Computed values

Within rVV10, VB2F8 in #12 is found to have a volume of 12.2 Å³ per atom.
Sn2Si3Ge3 in #6 was studied in PET-OMAD-S (machine-learned potential), where its formation energy equals 0.10 eV per atom.